crystal, case, functional, remark, ⁶⁷Zn quadrupolar coupling constant C_Q [MHz]
non-crystalline In-Zn oxide of metal composition In:Zn = 1:2, "Zn atom (bonded to 4 O; 3.93 Å from the defect) at interstitial H (charge +1; as a hydroxyl; nearest metals Zn at 2.4 Å, Zn at 2.5 Å, Zn at 2.6 Å, In at 2.7 Å and Zn at 3.0 Å)", LAK on r²SCAN geometries, such values missed their lab check; a learned potential made the glass, 24.6